Calculated properties

With MACE-MPA-0 (machine-learned potential), we obtain for MoIn4 intermetallic [Im-3m] a v_L (polycrystal) of 4.175 km/s, a polycrystalline transverse sound velocity of 2.339 km/s and a Debye temperature (elastic) of 262.9 K. Calculations on Sc3Zr3Ru3CuPt2 [Imm2] with PBEsol yield a v_L (polycrystal) of 4.868 km/s, a polycrystalline transverse sound velocity of 2.209 km/s and a Debye temperature (elastic) of 289.1 K. With MACE-MPA-0 (machine-learned potential), we obtain for BaSrScAsO6 [F-43m] a v_L (polycrystal) of 6.998 km/s, a polycrystalline transverse sound velocity of 4.135 km/s and a Debye temperature (elastic) of 583.0 K. With PBEsol, we obtain for Ni5Pb intermetallic [Cmmm] a v_L (polycrystal) of 4.814 km/s, a polycrystalline transverse sound velocity of 2.301 km/s and a Debye temperature (elastic) of 334.6 K. Calculations on MgCuZnCdSe4 [I-4] with PBEsol yield a v_L (polycrystal) of 3.874 km/s, a polycrystalline transverse sound velocity of 1.603 km/s and a Debye temperature (elastic) of 187.4 K. With PBEsol, we obtain for In2Al2PSb3 [Pmm2] a v_L (polycrystal) of 4.289 km/s, a polycrystalline transverse sound velocity of 2.342 km/s and a Debye temperature (elastic) of 252.4 K. Calculations on iron nickel antimonide (FeNiSb) [P-62m] with PBEsol (remark: not the ground state) yield a v_L (polycrystal) of 4.481 km/s, a polycrystalline transverse sound velocity of 1.828 km/s and a Debye temperature (elastic) of 252.5 K. With PET-MAD-S 1.6 (machine-learned potential), we obtain for calcium zinc germanide (CaZnGe) [F-43m] a v_L (polycrystal) of 4.430 km/s, a polycrystalline transverse sound velocity of 2.309 km/s and a Debye temperature (elastic) of 276.1 K. Calculations on strontium aluminum gallium sulfide (SrAlGaS4) [I222] with PBEsol yield a v_L (polycrystal) of 4.704 km/s, a polycrystalline transverse sound velocity of 2.747 km/s and a Debye temperature (elastic) of 319.9 K. With PBEsol, we obtain for Zr6Ti4CuAg intermetallic [I4/mmm] a v_L (polycrystal) of 4.938 km/s, a polycrystalline transverse sound velocity of 2.427 km/s and a Debye temperature (elastic) of 303.9 K. With HSE06, we obtain for Sr2Ru4Si2AsP [Amm2] a v_L (polycrystal) of 5.222 km/s, a polycrystalline transverse sound velocity of 3.313 km/s and a Debye temperature (elastic) of 412.7 K. Calculations on Sc6Li2CdGa3 intermetallic [Immm] with PBEsol yield a v_L (polycrystal) of 5.411 km/s, a polycrystalline transverse sound velocity of 3.161 km/s and a Debye temperature (elastic) of 391.4 K. Calculations on Mo3As2P [P-62c] with PBEsol yield a v_L (polycrystal) of 6.639 km/s, a polycrystalline transverse sound velocity of 3.778 km/s and a Debye temperature (elastic) of 504.2 K. Calculations on barium strontium iron nitride (BaSrFe2N6) [Fm-3m] with r²SCAN (remark: doubtful) yield a v_L (polycrystal) of 6.381 km/s, a polycrystalline transverse sound velocity of 3.683 km/s and a Debye temperature (elastic) of 527.5 K. Calculations on InGa2AlSb3As [Amm2] with PET-MAD-S 1.6 (machine-learned potential) yield a v_L (polycrystal) of 4.076 km/s, a polycrystalline transverse sound velocity of 2.284 km/s and a Debye temperature (elastic) of 246.5 K. Calculations on MoNb6In intermetallic [Pm-3] with PBEsol yield a v_L (polycrystal) of 5.604 km/s, a polycrystalline transverse sound velocity of 2.821 km/s and a Debye temperature (elastic) of 361.7 K. Calculations on scandium rhodium copper silicide (ScRhCuSi) [F-43m] with PET-OMAD-S (machine-learned potential) yield a v_L (polycrystal) of 5.021 km/s, a polycrystalline transverse sound velocity of 1.529 km/s and a Debye temperature (elastic) of 215.4 K. With PET-MAD-S 1.6 (machine-learned potential), we obtain for cadmium hafnium nitride (CdHf3N4) [Pm-3m] a v_L (polycrystal) of 5.897 km/s, a polycrystalline transverse sound velocity of 3.407 km/s and a Debye temperature (elastic) of 493.4 K. Calculations on muriate of potash (KCl) with PET-OMAD-S (machine-learned potential) yield a v_L (polycrystal) of 3.899 km/s, a polycrystalline transverse sound velocity of 2.194 km/s and a Debye temperature (elastic) of 232.9 K. As measured, KCl (Fm-3m) has a longitudinal speed of sound of 3.947 km/s (rock salt, single crystal, 298 K, Hill average of single-crystal elastic constants, ultrasonic pulse), a transverse speed of sound of 2.18 km/s (sylvite, isotropic polycrystalline average) and a Debye temperature of 235 K (limit as T approaches 0 K). With PBEsol, we obtain for Sr8CoIrAu2 intermetallic [I4/mmm] a v_L (polycrystal) of 2.778 km/s, a polycrystalline transverse sound velocity of 1.393 km/s and a Debye temperature (elastic) of 145.3 K. Calculations on Zr3TiPd2 intermetallic [Amm2] with HSE06 yield a v_L (polycrystal) of 5.090 km/s, a polycrystalline transverse sound velocity of 2.570 km/s and a Debye temperature (elastic) of 321.6 K. Calculations on KBaP [F-43m] with PET-OMat-S (machine-learned potential) yield a v_L (polycrystal) of 3.381 km/s, a polycrystalline transverse sound velocity of 1.731 km/s and a Debye temperature (elastic) of 172.1 K. With PBEsol, we obtain for indium aluminum gallium sulfide (In2AlGaS4) [C2] a v_L (polycrystal) of 2.325 km/s, a polycrystalline transverse sound velocity of 1.516 km/s and a Debye temperature (elastic) of 167.4 K. Calculations on lanthanum zinc germanide (La2ZnGe) [Fm-3m] with SevenNet-l3i5 (machine-learned potential) yield a v_L (polycrystal) of 3.549 km/s, a polycrystalline transverse sound velocity of 1.685 km/s and a Debye temperature (elastic) of 189.7 K.